formula & symmetry & case & functional & mean ε$_{trans}$ [%] \\
\hline
wurtzite boron phosphide & P6$_3$mc, #186 & ε_[0001] = -0.8%, uniaxial & r²SCAN & 0.032 \\